Relaxed structures from a DFT study of these cases:
- an O vacancy with added H near the interface of amorphous Al2O3 on β-Ga2O3(-201)
- an O vacancy near the interface of amorphous Al2O3 on β-Ga2O3(-201)

They can include metastable forms and reference structures, such as a clean host or a free molecule. Learned potentials proposed many of the starting structures, and made any amorphous part.

A periodic cell (Al48Ga60HO161, charge +3), relaxed in r2SCAN:
270
Lattice="10.5862 0 0 0.3246 10.5813 0 0 0 25.3893" pbc="T T T"
Al 0.471 9.928 0.012
Ga 5.988 8.665 0.121
Ga 3.701 6.646 0.189
Ga 9.899 2.246 0.327
Ga 7.84 0.121 0.407
Ga 1.704 4.236 0.404
O 3.389 4.849 0.824
O 5.463 6.935 0.81
O 0.996 2.684 1.092
O 6.245 3.999 1.135
O 0.399 5.503 1.089
O 7.604 9.069 1.08
O 4.78 9.925 1.11
O 9.599 0.451 1.191
O 3.894 1.9 1.215
O 8.4 6.117 1.175
O 6.667 1.396 1.282
O 2.636 7.66 1.287
O 10.491 8.47 1.329
O 1.855 10.414 1.296
O 8.87 3.341 1.457
Ga 4.36 3.742 2.046
Ga 6.487 5.853 1.993
Ga 3.224 9.261 2.123
Ga 2.093 1.59 2.183
Ga 1.06 7.153 2.215
Ga 8.713 7.995 2.173
Ga 5.089 0.775 2.377
Ga 7.301 2.857 2.447
Ga 9.425 4.912 2.461
Ga 10.853 10.091 2.614
O 4.972 5.277 3.125
O 2.799 3.177 3.179
O 7.159 7.327 3.198
O 3.324 0.372 3.255
O 5.523 2.526 3.294
O 7.698 4.598 3.34
O 9.911 6.692 3.274
O 4.291 8.186 3.443
O 1.523 8.814 3.378
O 0.659 1.053 3.486
O 2.078 6.023 3.453
O 9.293 9.401 3.52
O 10.526 3.931 3.634
O 6.448 10.267 3.552
O 8.322 1.739 3.658
Ga 3.809 6.47 3.909
Ga 6.002 8.531 3.945
Ga 10.033 2.236 4.125
Ga 1.689 4.331 4.056
Ga 7.806 0.064 4.152
Ga 3.139 0.569 5.07
Ga 5.358 2.708 5.113
Ga 9.783 6.881 5.112
Ga 7.605 4.685 5.156
Ga 1.466 8.939 5.189
O 4.838 1.028 5.644
O 3.116 9.473 5.75
O 7.059 3.041 5.764
O 9.226 5.258 5.801
O 0.847 7.325 5.778
O 2.061 1.759 5.942
O 4.209 3.857 5.923
O 1.496 4.509 5.94
O 6.397 5.856 5.881
O 3.69 6.623 5.854
O 5.954 8.722 5.922
O 0.317 10.208 5.913
O 9.864 2.389 5.995
O 7.666 0.121 6.066
O 8.642 8.042 6.079
Ga 5.829 0.029 6.831
Ga 7.029 7.335 6.755
Ga 4.83 5.355 6.928
Ga 1.924 6.239 6.929
Ga 4.128 8.354 6.889
Ga 9.437 9.614 6.86
Ga 0.553 1.175 6.978
Ga 8.124 2.026 7.006
Ga 2.69 3.262 6.973
Ga 10.319 4.146 6.955
O 5.333 7.132 7.918
O 9.331 0.75 7.96
O 6.558 1.402 7.987
O 0.926 2.91 7.988
O 8.747 3.587 8.013
O 3.116 5.032 7.98
O 0.357 5.671 8.001
O 2.587 7.779 7.968
O 4.808 9.885 7.965
O 1.594 0.072 8.192
O 3.757 2.182 8.181
O 5.912 4.321 8.199
O 10.299 8.559 8.201
O 8.013 6.553 8.32
Ga 3.291 0.5 8.756
Ga 5.43 2.639 8.78
Ga 7.59 4.753 8.793
Ga 9.831 6.874 8.777
Ga 1.436 8.976 8.75
H 7.394 7.301 9.405
Ga 9.155 0.902 9.815
Ga 0.769 3.048 9.848
Ga 2.961 5.169 9.85
Ga 5.05 7.323 9.75
O 6.874 7.686 10.215
O 9.081 9.756 10.298
O 0.27 1.355 10.363
O 2.473 3.487 10.374
O 4.662 5.645 10.382
O 3.107 0.676 10.609
O 7.998 2.094 10.607
O 5.278 2.814 10.638
O 10.197 4.247 10.631
O 9.649 6.992 10.645
O 4 8.506 10.61
O 1.279 9.098 10.608
O 5.824 0.03 10.674
O 7.485 4.909 10.659
O 1.814 6.37 10.654
Ga 7.425 9.373 10.904
Ga 1.327 0.325 11.611
Ga 8.665 3.606 11.629
Ga 10.175 8.738 11.602
Ga 6.423 1.613 11.7
Ga 3.493 2.461 11.659
Ga 5.661 4.566 11.677
Ga 0.27 5.763 11.69
Ga 2.464 7.892 11.662
Ga 4.568 10.07 11.683
Ga 7.937 6.514 11.775
O 8.318 8.334 12.385
O 1.948 1.843 12.604
O 4.105 4.011 12.627
O 6.302 6.113 12.639
O 10.683 10.293 12.585
O 7.518 0.367 12.747
O 4.693 1.223 12.732
O 6.921 3.314 12.72
O 5.739 8.906 12.736
O 2.859 9.637 12.663
O 9.696 2.566 12.815
O 1.297 4.688 12.844
O 9.138 5.46 12.8
O 0.629 7.559 12.785
O 3.456 6.872 12.934
Ga 9.204 0.89 13.357
Ga 0.795 3.019 13.407
Ga 2.952 5.177 13.48
Ga 5.146 7.297 13.47
Ga 7.321 9.374 13.593
Al 2.776 9.756 14.452
Al 4.648 1.229 14.555
Al 6.888 3.398 14.55
Al 9.146 5.516 14.643
Al 0.552 7.664 14.633
O 4.461 10.139 14.891
O 6.303 1.755 14.952
O 8.554 3.892 15.043
O 1.282 0.289 15.118
O 0.197 5.99 15.115
O 9.049 0.971 15.172
O 0.72 2.949 15.221
O 5.666 4.559 15.188
O 2.151 8.26 15.165
O 2.884 5.079 15.274
O 7.998 6.723 15.269
O 5.339 7.408 15.295
O 7.247 9.51 15.347
O 3.509 2.333 15.358
O 9.945 8.781 15.381
Al 6.435 6.098 15.928
Al 1.832 1.745 16.025
Al 4.058 3.919 16.113
Al 7.278 0.737 16.174
Al 9.629 2.775 16.225
Al 5.521 9.069 16.22
Al 10.482 10.382 16.175
Al 1.356 5.173 16.469
Al 8.453 8.326 16.498
O 5.59 0.177 17.037
O 7.944 2.319 17.008
Al 2.316 8.334 16.994
O 0.08 1.404 17.11
O 10.461 4.2 17.188
O 1.481 6.801 17.338
O 3.926 9.08 17.256
O 8.694 10.234 17.266
O 2.643 4.18 17.429
O 6.956 5.258 17.374
O 6.721 8.088 17.358
O 1.015 9.498 17.43
O 2.573 1.062 17.552
O 5.095 3.534 17.655
O 9.299 7.195 17.707
Al 4.06 0.175 17.939
Al 6.968 3.411 18.098
Al 1.04 0.458 18.299
Al 8.219 5.928 18.382
Al 3.807 4.114 18.729
Al 0.322 7.399 18.714
Al 7.78 0.501 18.884
Al 10.209 4.083 18.929
O 8.455 4.233 18.991
O 6.624 1.892 19.145
Al 6.607 8.241 19.146
O 10.687 5.729 19.557
O 2.093 7.895 19.602
O 4.363 0.435 19.676
O 4.17 5.558 19.66
O 7.475 6.78 19.732
O 4.904 8.329 19.719
O 7.532 9.6 19.738
O 0.468 2.841 19.841
O 9.147 0.664 19.912
O 10.295 8.569 19.927
O 1.166 0.152 19.956
O 3.49 2.921 19.988
Al 3.591 7.164 20.127
Al 5.216 2.052 20.275
Al 1.943 3.042 20.808
Al 4.406 9.702 20.806
Al 10.536 1.251 20.917
O 5.818 3.705 20.948
Al 1.23 9.088 20.85
Al 9.062 9.569 20.89
Al 5.031 5.284 21.332
Al 0.329 5.797 21.307
Al 7.988 6.465 21.406
O 1.666 4.633 21.657
O 9.249 5.214 21.846
O 4.08 6.841 21.81
O 2.907 9.399 21.767
O 1.575 1.798 21.946
O 8.651 8.002 21.931
O 10.607 10.213 21.936
O 5.413 1.456 21.969
O 0.915 7.3 21.995
O 6.406 6.219 22.083
O 5.53 9.299 22.102
O 9.506 2.187 22.245
O 8.149 10.516 22.334
Al 6.163 0.047 22.747
Al 5.616 3.12 22.741
O 4.297 4.386 22.756
Al 5.484 7.617 22.828
Al 8.904 3.716 22.895
Al 9.265 0.626 23.214
Al 2.655 4.736 23.151
O 7.203 3.687 23.472
Al 3.106 9.379 23.553
Al 1.747 1.694 23.665
Al 0.983 7.346 23.727
Al 8.63 8.274 23.673
O 6.924 7.942 24.004
O 3.061 0.502 24.095
O 2.072 3.38 24.14
O 2.181 6.089 24.226
O 9.872 7.027 24.247
O 4.268 8.119 24.203
O 1.531 8.923 24.27
O 0.245 1.011 24.366
O 5.28 2.404 24.394
O 9.752 4.117 24.431
O 9.41 9.711 24.422
O 6.214 10.481 24.512
O 8.265 1.664 24.691
Al 4.495 0.963 25.113
Al 6.83 2.873 25.106
Al 9.587 5.644 25.291

A periodic cell (Al48Ga60HO161, charge +3), relaxed in r2SCAN:
270
Lattice="10.5862 0 0 0.3246 10.5813 0 0 0 25.3893" pbc="T T T"
Al 0.467 9.929 0.017
Ga 5.983 8.664 0.124
Ga 3.693 6.647 0.192
Ga 9.89 2.247 0.332
Ga 7.835 0.121 0.411
Ga 1.694 4.238 0.405
O 3.381 4.849 0.824
O 5.455 6.934 0.81
O 0.99 2.683 1.091
O 6.234 3.998 1.138
O 0.394 5.506 1.092
O 7.598 9.068 1.082
O 4.775 9.923 1.115
O 9.594 0.452 1.194
O 3.888 1.897 1.218
O 8.391 6.115 1.181
O 6.66 1.39 1.29
O 2.63 7.66 1.293
O 10.486 8.472 1.336
O 1.849 10.414 1.3
O 8.857 3.344 1.457
Ga 4.349 3.741 2.047
Ga 6.474 5.854 2.001
Ga 3.219 9.259 2.13
Ga 2.084 1.591 2.185
Ga 1.051 7.153 2.221
Ga 8.704 7.995 2.18
Ga 5.084 0.768 2.382
Ga 7.29 2.858 2.451
Ga 9.407 4.915 2.473
Ga 10.848 10.091 2.619
O 4.958 5.277 3.126
O 2.789 3.177 3.182
O 7.149 7.327 3.2
O 3.315 0.369 3.258
O 5.513 2.521 3.297
O 9.897 6.694 3.279
O 7.681 4.59 3.353
O 1.519 8.816 3.388
O 0.65 1.055 3.489
O 2.071 6.025 3.456
O 4.288 8.187 3.455
O 9.283 9.408 3.521
O 10.521 3.925 3.623
O 6.436 10.264 3.574
O 8.309 1.746 3.667
Ga 3.8 6.472 3.918
Ga 5.999 8.522 3.973
Ga 10.023 2.238 4.131
Ga 1.677 4.334 4.055
Ga 7.798 0.07 4.154
Ga 3.116 0.564 5.07
Ga 5.335 2.711 5.111
Ga 9.753 6.88 5.121
Ga 7.576 4.679 5.174
Ga 1.458 8.934 5.201
O 4.81 1.036 5.656
O 7.027 3.03 5.8
O 9.22 5.234 5.773
O 0.822 7.323 5.78
O 3.106 9.474 5.774
O 2.041 1.756 5.941
O 4.187 3.864 5.914
O 1.476 4.511 5.938
O 6.368 5.872 5.863
O 3.672 6.632 5.86
O 10.884 10.204 5.915
O 9.844 2.381 6
O 5.944 8.726 5.95
O 7.648 0.145 6.078
O 8.61 8.057 6.063
Ga 7.028 7.309 6.82
Ga 6.129 10.578 6.792
Ga 4.81 5.37 6.915
Ga 1.89 6.24 6.941
Ga 4.114 8.343 6.924
Ga 9.419 9.604 6.861
Ga 0.525 1.179 6.968
Ga 8.102 2.004 7.027
Ga 2.661 3.275 6.955
Ga 10.284 4.151 6.972
O 5.327 7.139 7.939
O 9.306 0.742 7.978
O 0.912 2.912 7.983
O 8.723 3.548 8.028
O 3.107 5.04 7.974
O 0.336 5.675 8.007
O 2.555 7.784 7.964
O 4.802 9.903 7.997
O 6.501 1.337 8.068
O 1.55 0.071 8.192
O 3.72 2.196 8.173
O 5.892 4.326 8.181
O 8.054 6.444 8.198
O 10.265 8.557 8.207
Ga 3.239 0.513 8.723
Ga 5.385 2.675 8.758
Ga 7.575 4.758 8.783
Ga 9.761 6.872 8.768
Ga 1.4 8.966 8.75
H 5.965 0.255 9.613
Ga 9.18 0.91 9.837
Ga 0.792 3.066 9.839
Ga 2.994 5.191 9.839
Ga 5.208 7.315 9.803
O 6.929 7.648 10.345
O 9.119 9.773 10.346
O 0.3 1.37 10.366
O 2.501 3.5 10.362
O 4.694 5.64 10.391
O 5.934 0.019 10.565
O 3.151 0.666 10.593
O 8.027 2.101 10.64
O 5.296 2.781 10.633
O 10.225 4.259 10.621
O 9.687 7.003 10.644
O 4.06 8.495 10.619
O 1.312 9.108 10.612
O 7.48 4.868 10.653
O 1.844 6.373 10.653
Ga 7.5 9.25 10.949
Ga 1.339 0.334 11.611
Ga 3.519 2.47 11.631
Ga 8.703 3.648 11.636
Ga 2.502 7.881 11.639
Ga 10.219 8.735 11.625
Ga 5.681 4.588 11.689
Ga 0.287 5.776 11.679
Ga 7.923 6.537 11.664
Ga 4.529 10.046 11.709
Ga 6.483 1.691 11.765
O 8.407 8.325 12.461
O 1.991 1.846 12.597
O 4.132 3.998 12.631
O 10.717 10.305 12.602
O 7.53 0.367 12.718
O 4.751 1.177 12.688
O 6.935 3.33 12.745
O 6.34 6.104 12.668
O 5.806 8.961 12.693
O 2.868 9.639 12.668
O 9.728 2.579 12.81
O 1.325 4.698 12.832
O 9.133 5.462 12.757
O 0.669 7.559 12.789
O 3.497 6.886 12.928
Ga 9.224 0.904 13.344
Ga 0.831 3.03 13.399
Ga 5.196 7.325 13.435
Ga 2.982 5.19 13.47
Ga 7.387 9.377 13.611
Al 4.662 1.224 14.536
Al 2.779 9.755 14.461
Al 6.901 3.41 14.577
Al 9.144 5.536 14.601
Al 0.561 7.668 14.633
O 6.311 1.756 14.932
O 4.47 10.138 14.869
O 8.57 3.912 15.03
O 1.292 0.298 15.116
O 0.195 5.993 15.1
O 9.05 0.972 15.157
O 0.738 2.961 15.214
O 5.672 4.567 15.195
O 2.157 8.263 15.171
O 3.525 2.332 15.34
O 2.893 5.084 15.264
O 8.008 6.737 15.269
O 5.362 7.435 15.266
O 9.952 8.787 15.383
O 7.257 9.525 15.356
Al 6.442 6.115 15.921
Al 1.844 1.755 16.02
Al 4.066 3.922 16.105
Al 7.282 0.748 16.173
Al 9.638 2.797 16.215
Al 5.526 9.079 16.213
Al 10.486 10.393 16.172
Al 1.359 5.176 16.457
Al 8.46 8.326 16.497
O 5.587 0.189 17.025
O 7.937 2.346 16.975
Al 2.316 8.34 17.002
O 0.08 1.416 17.102
O 10.469 4.207 17.185
O 3.929 9.09 17.246
O 1.479 6.803 17.333
O 8.697 10.253 17.269
O 2.647 4.178 17.415
O 6.955 5.27 17.369
O 6.721 8.094 17.354
O 1.02 9.512 17.428
O 2.577 1.073 17.549
O 5.097 3.535 17.652
O 9.301 7.2 17.71
Al 4.062 0.183 17.935
Al 6.969 3.419 18.09
Al 1.04 0.473 18.296
Al 8.22 5.931 18.379
Al 3.806 4.114 18.724
Al 0.323 7.398 18.716
Al 7.781 0.495 18.89
Al 10.213 4.086 18.925
O 8.457 4.235 18.981
O 6.631 1.893 19.135
Al 6.606 8.24 19.145
O 10.689 5.73 19.558
O 2.094 7.899 19.593
O 4.369 0.436 19.672
O 4.166 5.558 19.656
O 7.476 6.78 19.731
O 4.902 8.331 19.715
O 7.533 9.597 19.739
O 0.47 2.842 19.838
O 9.147 0.665 19.917
O 10.296 8.57 19.927
O 1.165 0.157 19.953
O 3.49 2.921 19.984
Al 3.59 7.165 20.125
Al 5.222 2.054 20.27
Al 1.944 3.043 20.808
Al 1.231 9.093 20.848
Al 4.407 9.704 20.803
Al 10.536 1.253 20.921
O 5.818 3.706 20.944
Al 9.063 9.567 20.896
Al 5.028 5.284 21.33
Al 0.327 5.796 21.309
Al 7.986 6.466 21.407
O 1.665 4.632 21.657
O 9.247 5.213 21.845
O 4.079 6.841 21.807
O 2.907 9.401 21.765
O 1.572 1.8 21.947
O 8.65 8.001 21.934
O 10.608 10.213 21.938
O 5.416 1.456 21.965
O 0.914 7.299 21.995
O 6.403 6.22 22.081
O 5.531 9.299 22.1
O 9.504 2.188 22.248
O 8.149 10.515 22.336
Al 6.161 0.047 22.749
Al 5.615 3.12 22.74
O 4.294 4.384 22.752
Al 5.481 7.617 22.829
Al 8.902 3.717 22.898
Al 9.263 0.626 23.218
Al 2.653 4.736 23.153
O 7.199 3.689 23.473
Al 3.102 9.38 23.553
Al 1.741 1.695 23.668
Al 0.979 7.346 23.728
Al 8.626 8.274 23.677
O 6.92 7.942 24.005
O 3.056 0.503 24.096
O 2.068 3.381 24.141
O 2.178 6.091 24.225
O 4.263 8.121 24.201
O 9.867 7.026 24.25
O 1.526 8.924 24.271
O 0.24 1.011 24.368
O 5.277 2.403 24.394
O 9.748 4.118 24.434
O 9.407 9.711 24.425
O 6.208 10.48 24.514
O 8.258 1.664 24.695
Al 4.49 0.963 25.115
Al 6.825 2.877 25.108
Al 9.581 5.644 25.298

A periodic cell (Al48Ga60HO161, charge +1), relaxed in r2SCAN:
270
Lattice="10.5862 0 0 0.3246 10.5813 0 0 0 25.3893" pbc="T T T"
Al 0.446 9.944 0.033
Ga 5.95 8.68 0.114
Ga 3.663 6.66 0.21
Ga 9.866 2.25 0.347
Ga 7.805 0.141 0.41
Ga 1.677 4.232 0.435
O 3.359 4.86 0.841
O 5.431 6.945 0.804
O 0.966 2.676 1.105
O 0.381 5.513 1.08
O 7.573 9.084 1.057
O 4.746 9.945 1.112
O 9.566 0.455 1.207
O 3.866 1.91 1.236
O 6.202 4.022 1.161
O 8.38 6.145 1.173
O 6.64 1.427 1.284
O 2.597 7.685 1.301
O 1.825 10.419 1.33
O 8.813 3.377 1.426
O 10.452 8.489 1.355
Ga 6.442 5.878 2.022
Ga 4.327 3.758 2.084
Ga 2.055 1.589 2.231
Ga 1.035 7.169 2.247
Ga 8.663 8.002 2.154
Ga 3.201 9.277 2.158
Ga 5.05 0.797 2.401
Ga 7.257 2.901 2.472
Ga 9.394 4.919 2.459
Ga 10.804 10.089 2.652
O 4.935 5.302 3.14
O 2.766 3.185 3.176
O 7.118 7.36 3.181
O 3.3 0.38 3.298
O 5.498 2.528 3.337
O 9.906 6.682 3.263
O 7.671 4.64 3.358
O 4.263 8.188 3.44
O 1.451 8.82 3.433
O 0.605 1.056 3.505
O 2.063 6.019 3.455
O 9.185 9.414 3.542
O 6.418 10.272 3.53
O 8.317 1.789 3.624
O 10.524 3.93 3.6
Ga 3.779 6.484 3.968
Ga 5.962 8.541 3.994
Ga 1.678 4.33 4.085
Ga 7.744 0.159 4.157
Ga 10.014 2.263 4.171
H 8.581 8.531 5.019
Ga 9.926 6.705 5.108
Ga 3.197 0.528 5.15
Ga 5.374 2.655 5.19
Ga 7.561 4.75 5.198
Ga 1.396 8.966 5.268
O 4.904 0.959 5.712
O 7.08 3.065 5.754
O 9.266 5.16 5.764
O 0.908 7.275 5.776
O 8.704 8.015 5.849
O 3.093 9.431 5.753
O 4.219 3.845 5.933
O 6.41 5.948 5.932
O 3.691 6.611 5.881
O 5.959 8.712 5.922
O 7.688 0.168 6.04
O 2.072 1.728 5.959
O 9.871 2.378 6.022
O 1.499 4.488 5.95
O 10.808 10.176 6.009
Ga 0.542 1.156 7.006
Ga 2.694 3.251 6.994
Ga 10.316 4.124 7.029
Ga 4.846 5.364 6.951
Ga 1.932 6.218 6.998
Ga 6.978 7.429 6.98
Ga 4.087 8.347 6.967
Ga 6.244 10.514 6.979
Ga 8.12 2.069 7.053
Ga 9.307 9.696 7.105
O 9.337 0.814 8.038
O 6.56 1.458 7.993
O 0.941 2.898 8.013
O 8.743 3.597 8.032
O 3.124 5.015 8.002
O 0.358 5.665 8.007
O 5.282 7.123 7.981
O 2.54 7.777 7.975
O 4.733 9.886 7.969
O 8.119 6.449 8.142
O 1.574 0.055 8.204
O 3.756 2.178 8.189
O 5.917 4.321 8.189
O 10.297 8.508 8.188
Ga 3.262 0.508 8.782
Ga 5.418 2.659 8.807
Ga 7.584 4.791 8.812
Ga 9.8 6.847 8.817
Ga 1.408 8.964 8.799
Ga 7.358 9.392 9.55
Ga 9.206 0.908 9.926
Ga 0.804 3.05 9.891
Ga 2.998 5.162 9.89
Ga 5.203 7.273 9.882
O 0.336 1.351 10.401
O 2.52 3.465 10.393
O 4.701 5.59 10.418
O 6.908 7.728 10.353
O 9.026 9.792 10.367
O 6.217 10.565 10.549
O 3.137 0.643 10.624
O 8.047 2.143 10.617
O 10.224 4.259 10.62
O 1.828 6.356 10.647
O 4 8.453 10.592
O 1.254 9.099 10.632
O 5.312 2.785 10.652
O 7.487 4.928 10.656
O 9.673 7 10.653
Ga 1.37 0.285 11.647
Ga 6.497 1.504 11.605
Ga 4.687 9.987 11.586
Ga 3.551 2.416 11.675
Ga 8.671 3.686 11.67
Ga 5.714 4.541 11.72
Ga 0.263 5.783 11.699
Ga 7.887 6.677 11.689
Ga 2.455 7.888 11.671
Ga 10.065 8.759 11.654
O 1.998 1.822 12.637
O 10.697 10.305 12.609
O 4.753 1.174 12.693
O 6.946 3.326 12.726
O 4.138 3.971 12.659
O 6.326 6.102 12.674
O 8.54 8.182 12.671
O 2.878 9.615 12.659
O 7.533 0.462 12.818
O 9.731 2.591 12.816
O 1.316 4.685 12.837
O 9.122 5.43 12.76
O 0.686 7.546 12.771
O 5.691 8.92 12.809
O 3.472 6.851 12.93
Ga 9.223 0.921 13.356
Ga 0.833 3.014 13.398
Ga 7.372 9.369 13.395
Ga 2.976 5.162 13.461
Ga 5.162 7.29 13.465
Al 2.798 9.742 14.432
Al 4.677 1.215 14.504
Al 6.892 3.39 14.528
Al 9.139 5.504 14.59
Al 0.563 7.651 14.592
O 4.458 10.158 14.926
O 6.304 1.767 14.983
O 1.3 0.26 15.135
O 8.552 3.879 15.064
O 0.193 5.98 15.102
O 2.168 8.242 15.147
O 9.089 0.995 15.186
O 0.746 2.933 15.222
O 5.669 4.54 15.196
O 7.266 9.503 15.24
O 3.533 2.315 15.341
O 2.887 5.06 15.266
O 8.013 6.686 15.306
O 5.334 7.383 15.304
O 9.99 8.765 15.39
Al 6.434 6.08 15.916
Al 1.864 1.726 16.006
Al 7.307 0.683 16.108
Al 4.068 3.901 16.092
Al 9.641 2.742 16.213
Al 5.565 9.065 16.155
Al 10.501 10.363 16.172
Al 1.357 5.16 16.441
Al 8.46 8.302 16.416
Al 2.344 8.315 16.954
O 5.647 0.139 17.054
O 0.111 1.383 17.122
O 7.97 2.263 17.063
O 10.47 4.185 17.183
O 8.722 10.208 17.23
O 1.506 6.788 17.339
O 6.746 8.086 17.327
O 3.952 9.056 17.25
O 2.64 4.166 17.422
O 6.929 5.25 17.386
O 1.043 9.463 17.447
O 2.61 1.044 17.543
O 5.089 3.519 17.659
O 9.308 7.197 17.696
Al 4.097 0.147 17.911
Al 6.969 3.408 18.085
Al 1.083 0.433 18.28
Al 8.207 5.945 18.354
Al 3.801 4.111 18.717
Al 0.324 7.424 18.68
Al 7.783 0.54 18.811
Al 10.209 4.105 18.915
O 8.456 4.257 18.986
Al 6.618 8.27 19.102
O 6.614 1.916 19.166
O 10.698 5.747 19.552
O 2.096 7.907 19.627
O 4.362 0.438 19.666
O 4.163 5.555 19.662
O 7.473 6.805 19.713
O 4.916 8.334 19.715
O 7.531 9.633 19.703
O 9.123 0.686 19.899
O 0.45 2.872 19.862
O 10.292 8.584 19.92
O 1.153 0.175 19.953
O 3.479 2.935 20
Al 3.599 7.17 20.11
Al 5.205 2.06 20.276
Al 1.93 3.063 20.816
Al 1.222 9.105 20.841
Al 4.399 9.707 20.793
Al 10.514 1.275 20.896
Al 9.044 9.6 20.854
O 5.804 3.715 20.975
Al 5.018 5.295 21.336
Al 0.32 5.819 21.298
Al 7.977 6.49 21.383
O 1.654 4.654 21.673
O 9.234 5.237 21.841
O 4.074 6.858 21.803
O 2.899 9.426 21.773
O 8.634 8.027 21.918
O 10.59 10.239 21.927
O 5.387 1.471 21.981
O 1.56 1.822 21.958
O 0.895 7.319 22.005
O 6.399 6.236 22.074
O 5.52 9.314 22.097
O 9.484 2.206 22.249
O 8.131 10.53 22.337
Al 6.144 0.064 22.748
Al 5.597 3.135 22.757
O 4.281 4.41 22.775
Al 5.471 7.634 22.82
Al 8.883 3.739 22.893
Al 9.252 0.639 23.208
Al 2.637 4.756 23.168
O 7.184 3.702 23.493
Al 3.088 9.404 23.557
Al 1.723 1.715 23.676
Al 0.966 7.369 23.733
Al 8.611 8.3 23.659
O 6.905 7.961 23.998
O 3.037 0.525 24.109
O 2.049 3.401 24.158
O 2.177 6.124 24.23
O 4.254 8.148 24.202
O 9.853 7.053 24.251
O 1.513 8.946 24.282
O 0.224 1.026 24.379
O 5.259 2.422 24.413
O 9.736 4.145 24.421
O 9.397 9.727 24.422
O 6.189 10.5 24.513
O 8.246 1.674 24.697
Al 4.473 0.978 25.134
Al 6.811 2.887 25.134
Al 9.569 5.664 25.29
